DFT results

W2TiSiC4 [P3m1]; DFT-PBEsol; mean atomic volume: 12.1 Å3/atom
Na5CuO2Te [P4/mmm]; DFT (r2SCAN); calculated band-gap energy: 1.87 eV
BaScAuTe3 [Cmcm]; DFT (r2SCAN); mean atomic volume: 30.7 Å3/atom
SnC2Si13 [P-42m]; DFT (r2SCAN); DOS within ~0.4 eV of EF: 0.100 states/eV per atom; GH: 74.35 GPa; modulus of elasticity (Hill average): 180.9 GPa; elastic stiffness constant C11: 185.1 GPa; elastic stiffness constant C12: 68.68 GPa; elastic stiffness constant C13: 68.15 GPa
ordered Hf0.25Zr0.25Ti0.5O2 [Cm]; DFT (r2SCAN); ΔEf: -3.56 eV/atom
Hf2FeN [P63/mmc]; hybrid DFT (HSE06) (remark: doubtful; without LO-TO splitting); maximum zone-center phonon frequency (no LO-TO splitting): 496 1/cm
TiPt2Al [P4/mmm], -3% equibiaxial strain in (001); hybrid DFT (HSE06); lowest ω_opt(Γ) (< 0 if imaginary): 78.34 1/cm
Ti2Co3Ge [P63/mmc]; SevenNet-0 (machine-learned potential) (remark: without LO-TO splitting); maximum zone-center phonon frequency (no LO-TO splitting): 358 1/cm